Calculated properties

r²SCAN+rVV10 predicts that NaPrSnSe3 (Imm2) has a bulk elastic modulus of 43 GPa.